compound & space group & method & shear modulus (Hill average) [GPa] & Young's modulus (Hill average) [GPa] & elastic constant C11 [GPa] & elastic constant C12 [GPa] & elastic constant C13 [GPa] \\
\hline
KLiZnTe$_{2}$ & No. 119 & DFT-PBEsol & 11.16 & 28.89 & 56.64 & 6.72 & 11.70 \\